compound & symmetry & system & method & remark & result \\
\hline
PbBi & P4/mmm & - & PET-OMat-S (machine-learned potential) & - & V/N 32.1 Å^3/atom \\
GaAl3P3As & R3m & (11-20) surface, 9.7 Å film & DFT-LDA & - & average nearest-neighbor distance 2.340 Å; vertical distance between the film's topmost and bottommost nuclei 8.463 Å; smallest interatomic separation 2.293 Å \\
BiSb$_{3}$Se$_{2}$Te$_{4}$ & Cm & - & PET-OMat-S+D3(BJ) (machine-learned potential) & - & lowest optical phonon frequency at Γ (imaginary shown as negative) 42.18 cm⁻¹ \\
ordered AlP$_{0.75}$As$_{0.25}$ & Amm2 & tin substituting for aluminum (next to 1 As and 3 P), substituted fraction x = 1/16 & DFT (PBE) & doubtful: it includes the strain energy of another functional's geometry & substitution energy E$_{sub}$ 2.01 eV \\
CdSn$_{5}$O$_{6}$ & Pmm2 & sheet, 2-layer slab & DFT-LDA & - & cleaving energy 0.62 J m-2 \\
Na$_{6}$Li$_{2}$HfO$_{6}$ & P1 & - & SevenNet-0 (machine-learned potential) & - & Debye temperature from elastic constants 427.8 K \\
ordered GaTe$_{0.5}$Se$_{0.5}$ & - & sheet & DFT (PBE) & doubtful & electron affinity (EA) 3.72 eV \\
ordered In$_{0.5}$Ga$_{0.5}$Se & Pm & sheet, 1 layer thick & PBE+D3(BJ) & - & cleaving energy 0.31 J m-2 \\
Hf2TaC3 & Immm & neutral C vacancy (site 2 of 2), 30-atom cell & r2SCAN meta-GGA & - & density of states within about 0.4 eV of the Fermi energy 0.208 states/eV per atom \\
TiWCN & P3m1 & (11$\bar{2}$0) face, t$_{film}$ = 5.7 Å & DFT-LDA & - & surface energy 3.58 J m-2 \\
Sc3In2N5 & Immm & - & DFT (PBEsol) & - & cell length a 3.224 Å; b-axis length 4.544 Å; unit-cell edge length c 15.97 Å; calculated density 6.169 g cm⁻³; average nearest-neighbor distance 2.242 Å; mean bond length at the In site for 6-fold coordination 2.301 Å \\
Cd4P6ICl & C2 & - & DFT (PBEsol) & - & conduction-band effective mass 0.31 mₑ \\
RhSi & - & (010) film, about 9 Å thick, with Ni for the outermost Rh & DFT (PBE) & - & work function Φ 4.51 eV \\
TiIrSi$_{2}$ & P2$_{1}$/m & (010) face, t$_{film}$ = 8.0 Å & DFT (PBEsol) & - & work function Φ 4.85 eV \\
L12 ZnPt$_{3}$ & Pm$\bar{3}$m & (111) face, t$_{film}$ = 9.1 Å & PET-OMat-S (machine-learned potential) & - & surface energy 1.34 J m-2 \\
W3Mo2 & - & (100) film, about 13 Å thick ({211} on the underlying cubic axes) & WC & - & density of states within about 0.2 eV of the Fermi energy 0.765 states/eV per atom \\